Calculations on the reaction F* + H* → HF(g) (recombinative desorption) at two top atoms that face each other across a trough (Ge-F and Sn-H) on hydrogen-passivated germanium (110) surface outside the reaction site (periodic surface cell, 1.36 nm²) with r²SCAN+rVV10 (remark: not checked against measurements) yield an energy of reaction to the separated products of 1.77 eV, a surface reaction energy excluding product desorption of 1.16 eV and an E_des of the gaseous product of 0.60 eV.